When a (112) slab of Cu<sub>2</sub>ZnGeTe<sub>4</sub> [I-42m, No. 121] is calculated with r²SCAN+rVV10, the surface energy is 0.52 J/m².

We ran r²SCAN on a (110) slab of Mg<sub>2</sub>HgSe<sub>3</sub> [Cmc2<sub>1</sub>, No. 36] and found that its surface energy is 0.33 J/m².

When the (10-10) surface of BiInTe [P-3m1] is calculated with r²SCAN+rVV10 (remark: perhaps lowered by a distortion), the surface energy is 0.54 J/m².

We ran r²SCAN+rVV10 on the (10-4) surface of Ac2OsO6 [P21/c] and found that its surface energy is 0.98 J/m².